We ran HSE06+rVV10 on r2SCAN+rVV10 geometries on one Cu atom on free-standing monolayer 1H-MoS2 with Re in place of one Mo (where it lands, in a periodic sheet of 81 atoms) and found that its E_HOMO vs. vacuum level on the side with the atom is -4.66 eV and its absolute LUMO level on the vacuum scale, atom side is -4.03 eV.
When single Pd atom on free-standing monolayer 1H-MoSe₂ with a single Mo vacancy (where it lands, in a periodic sheet of 80 atoms) is calculated with r2SCAN+rVV10, the E_HOMO vs. vacuum level on the side with the atom is -5.17 eV and the absolute LUMO level on the vacuum scale, atom side is -4.58 eV.